- Ta₅N₆ (#193), nitrogen-site silver: DFT-r2SCAN q_Bader(Ag) -0.04 e, local magnetic moment on Ag 0 μ_B, trace of the relaxation volume tensor 7.6 Å^3, minimum Ag-N distance 2.30 Å, minimum Ag-Ta distance 2.64 Å